{"compound": "YSc₂N₃", "space_group": "Immm", "method": "PET-OMat-S (machine-learned potential)", "lowest zone-center optical phonon frequency (negative if imaginary) [1/cm]": 144.9}
{"compound": "YAl₄N₅", "space_group": "I4/m", "method": "PBE", "lowest zone-center optical phonon frequency (negative if imaginary) [1/cm]": -192.7}
{"compound": "YLu3Ni4Sb4", "space_group": "P-43m", "method": "PBEsol", "lowest zone-center optical phonon frequency (negative if imaginary) [1/cm]": 86.16}
{"compound": "FeCo₂S₄", "space_group": "C2/m", "method": "PET-OMat-S (machine-learned potential)", "lowest zone-center optical phonon frequency (negative if imaginary) [1/cm]": 130.2}